First-principles data

formula	symmetry	theory	lowest optical phonon at the zone centre (negative if imaginary) [cm⁻¹]
tetragonal AlInCu2Pt2Ti2	No. 115	r2SCAN meta-GGA	34.79